Computed values

At the optB88-vdW level, HfMo4Se9Te [P3m1] shows a cell volume per atom of 22.5 Å3/atom.